DFT results

* rhombohedral Li3FeF6 (R3, rhombohedral): r2SCAN+U E_f -3.0 eV/atom
* orthorhombic Rb2P2S6 (Immm, orthorhombic): HSEsol E_f -0.8 eV/atom
* Te8Se (C2): r2SCAN+rVV10 E_f 0.0 eV/atom
* rhombohedral Fe2GaMoO6 (R3, rhombohedral): r2SCAN+U E_f -1.8 eV/atom
* AgHgSI (Pmma): r2SCAN+rVV10 E_f -0.3 eV/atom
* monoclinic HgPtS2 (C2/m, monoclinic): r2SCAN+rVV10 E_f -0.3 eV/atom
* orthorhombic AlNbO4 (Cmc21, orthorhombic): r2SCAN E_f -3.0 eV/atom
* monoclinic CoMnO3(OH) (Pm, monoclinic): r2SCAN+U E_f -1.4 eV/atom